When BaTm$_{2}$ZnO$_{5}$ (space group Pnma, #62) is calculated with DFT (PBE), the static k value is 21.9. In the lab, it shows a static permittivity of 16.1 (at 9.9 GHz).
We ran r²SCAN0 on Ca$_{2}$InNbO$_{6}$ (space group P2$_{1}$/c, #14) and found that its static k value is 24.9. In experiments on Ca(In0.5Nb0.5)O3 (alloy, perovskite), the static permittivity is 30 (ceramic, microwave frequency).